Simulation summary

rev-vdW-DF2 gives P on Te's site in free-standing monolayer 2H-MoTe2 (remark: not checked against measurements) a formation energy when neutral (from black P and solid Te) of 0.56 eV.
r2SCAN+rVV10 gives Mo_B in free-standing monolayer h-BN (remark: depends on the cell's size; not checked against measurements) a formation energy of the neutral defect with respect to body-centered cubic molybdenum and α-boron of 6.75 eV.